Within HSE06, Si(C)–O(C) in 4H-carborundum (most stable geometry for each charge state) (remark: not checked against measurements) is found to have a relaxation volume (charge 0) of 16.8 Å³, a slope of the formation energy with tensile biaxial strain in the (001) plane (charge 0) of -388 meV/%, a slope of the formation energy with tensile strain under uniaxial stress along [100] (charge 0, minimum over orientations) of -241 meV/% and a slope of the formation energy with tensile strain under uniaxial stress along [100] (charge 0, maximum over orientations) of 9 meV/%. Within DD-r2SCAN, vanadium substituting for Al in sapphire (aluminium oxide) (most stable geometry for each charge state) (remark: not checked against measurements) is found to have a relaxation volume (charge -1, Fermi level at the valence band top) of 7.4 Å³ and a relaxation volume (charge -1, Fermi level at the conduction band bottom) of -0.6 Å³.